Computed values

With HSE06 hybrid DFT, we obtain for LiMgWPd9 [I4/mmm] an atomic volume of 14.9 Å³/atom.
With rev-vdW-DF2, we obtain for Pd8TeS [P-4] an atomic volume of 16.0 Å³/atom.
Calculations on Mn3CoIr2Si6 [C2/m, no. 12] with BEEF-vdW yield an atomic volume of 11.7 Å³/atom.
With MACE-MPA-0 (machine-learned potential), we obtain for Pt3Ni2Au [P4/mmm, no. 123] an atomic volume of 14.6 Å³/atom.
Calculations on NiCu5 [P-3m1] with r2SCAN meta-GGA yield an atomic volume of 11.2 Å³/atom.
Calculations on Ga3Al2AsP3Sb [C2, no. 5] with MACE-MPA-0+D3(BJ) (machine-learned potential) yield an atomic volume of 22.2 Å³/atom.
With r2SCAN meta-GGA, we obtain for WPt4 [I4/m] an atomic volume of 15.2 Å³/atom.
Calculations on Ge2C3 [Cm, no. 8] with DFT (PBEsol) yield an atomic volume of 10.7 Å³/atom.
Calculations on WSTe [Imm2] with rVV10 yield an atomic volume of 22.5 Å³/atom.
With r2SCAN+SOC, we obtain for PtCu [Pm-3m, no. 221] an atomic volume of 13.4 Å³/atom.
With r2SCAN meta-GGA, we obtain for LaPdCuSn2 [P4/nmm, no. 129] an atomic volume of 22.1 Å³/atom.
With MACE-MPA-0 (machine-learned potential), we obtain for BeCd2ZnTe4 [Cm, no. 8] an atomic volume of 31.3 Å³/atom.
Calculations on Ag2AsSe3 [Imm2, no. 44] with PET-MAD-S 1.6 (machine-learned potential) yield an atomic volume of 25.8 Å³/atom.
With vdW-DF3-opt1, we obtain for TaWMo4RuIr [Pmm2, no. 25] an atomic volume of 15.5 Å³/atom.
With DFT (PBEsol), we obtain for Sc3Au2Cu [P4/mmm] an atomic volume of 18.1 Å³/atom.
Calculations on Sc4Rh8TlInAl2 [I4/mmm, no. 139] with BEEF-vdW yield an atomic volume of 16.2 Å³/atom.
With DFT (PBEsol), we obtain for Sr2CaAg6 [P6/mmm, no. 191] an atomic volume of 24.6 Å³/atom.
Calculations on Cu4NiAgAl6 [I4/mmm, no. 139] with PET-OMat-S (machine-learned potential) yield an atomic volume of 13.5 Å³/atom.
Calculations on BaAu3Ga2 [P6/mmm, no. 191] with DFT (PBEsol) (remark: doubtful: it relaxed to a cell whose proportions differ from the given one's by over 8%) yield an atomic volume of 21.0 Å³/atom.
With r2SCAN+D4, we obtain for B3NPAs [Cm, no. 8] an atomic volume of 10.8 Å³/atom.
With DFT (PBEsol), we obtain for Pt9Ag2Au4 [P-1, no. 2] an atomic volume of 15.6 Å³/atom.
Calculations on 3R-YCuO2 with DFT (PBEsol) yield an atomic volume of 15.1 Å³/atom.
With r2SCAN meta-GGA, we obtain for BaMgO2 [P3_121, no. 152] an atomic volume of 17.0 Å³/atom.
With DFT (PBEsol), we obtain for Mg4Ag3Ge [R-3m, no. 166] an atomic volume of 18.0 Å³/atom.
With r2SCAN meta-GGA, we obtain for Mg2Pb2SnS5 [R3m, no. 160] an atomic volume of 22.6 Å³/atom.
With r2SCAN+D3(BJ), we obtain for Pt4AgPdGe2 [Cm, no. 8] an atomic volume of 15.3 Å³/atom.
Calculations on ordered Zr0.5Ti0.5Sb [P2_1, no. 4] with DFT (PBEsol) yield an atomic volume of 20.7 Å³/atom.
Calculations on Pb5STe2Se2 [Imm2, no. 44] with DFT (PBEsol) yield an atomic volume of 29.9 Å³/atom.
Calculations on InGa2Y2ScN6 [Amm2, no. 38] with r2SCAN meta-GGA yield an atomic volume of 14.2 Å³/atom.
Calculations on zirconium disulphide [Fd-3m, no. 227] with MACE-MPA-0+D3(BJ) (machine-learned potential) yield an atomic volume of 22.9 Å³/atom.
With r2SCAN meta-GGA, we obtain for TiCoIr [Imma] an atomic volume of 13.8 Å³/atom.
Calculations on Ga4TeSeS2 [Pm, no. 6] with rVV10 yield an atomic volume of 25.8 Å³/atom.